{"formula": "amorphous InGaZnO4 (cooled at 270 K/ps)", "case": "O atom (bonded to 1 Ga and 2 Zn; 3.49 Å from the defect) at an O vacancy (charge 0; the missing O was bonded to 1 In, 1 Ga and 2 Zn; nearest metals In at 1.6 Å, Zn at 1.8 Å, Ga at 2.3 Å, Zn at 2.8 Å and Ga at 3.4 Å)", "xc": "HSE06 on r2SCAN geometries", "remark": "such values missed their lab check; a learned potential made the glass", "¹⁷O quadrupolar coupling constant C_Q [MHz]": 4.32}
{"formula": "low quartz (silicon dioxide)", "case": "Ga_{Si}–As_{Si} center, charge state 0", "xc": "r2SCAN meta-GGA", "remark": "such values missed their lab check", "O 1s E_B(defective) − E_B(pristine) in the initial-state picture for an atom 0.8 Å from the defect centre [eV]": 0.92, "O 1s E_B(defective) − E_B(pristine) in the initial-state picture for an atom 2.3 Å from the defect centre [eV]": -0.86, "O 1s E_B(defective) − E_B(pristine) in the initial-state picture for an atom 2.4 Å from the defect centre [eV]": 1.50, "initial-state O 1s core-level binding-energy shift relative to the perfect crystal (single atom 2.8 Å from the defect center, lower value of the 2 inequivalent sites at that distance) [eV]": -0.97, "initial-state chemical shift of the oxygen 1s binding energy, referenced to the perfect lattice, for the atom with the higher value of 2 distinct kinds lying 2.8 Å from the centre of the defect [eV]": 1.50, "O 1s E_B(defective) − E_B(pristine) in the initial-state picture for an atom 2.9 Å from the defect centre [eV]": -0.98}